Calculated properties

a freestanding (10-10)-oriented film of wurtzite ZnO (P63mc, 6 cation layers thick) (2×1 cell, bare, doped with 1 Mg for Zn per 34 Å² cell, dopants in the second cation layer) was studied in r2SCAN on r2SCAN+rVV10 geometries (remark: the same calculation in r2SCAN+rVV10 missed its lab check), where its Mg dopant segregation energy from the center of the film (negative favors segregation) equals 0.007 eV per Mg. zirconium nitride (Fm-3m) (under a constant hydrostatic pressure of 4 GPa, in tension along [111], other stresses relaxed, stress and strain counted from the hydrostatic state) was studied in RPBE (remark: past the first instability in r2SCAN), where its true tensile stress at 22.5% strain equals 63.6 GPa, its true tensile stress at 25% strain equals 68.8 GPa, its true tensile stress at 27.5% strain equals 73.5 GPa, its true tensile stress at 30% strain equals 77.6 GPa, its true tensile stress at 32.5% strain equals 81.2 GPa and its true tensile stress at 35% strain equals 84.2 GPa. Within RPBE at r2SCAN's lattice, substitutional carbon on the nitrogen site neighboring a nitrogen vacancy in aluminum nitride (charge +2, Cs symmetry, local vibrational mode: the only one) (remark: may lie within the host's longitudinal optical band) is found to have a harmonic vibrational wavenumber of 908 cm^-1. Within r2SCAN with HSE06 band edges, palladium at an interstitial site in cubic boron arsenide (F-43m) (with the pure elements as reservoirs) (remark: a lower state may be missing; not checked against measurements) is found to have a midgap formation energy of 4.51 eV and a most stable charge state with the Fermi level at midgap of 0.00 e.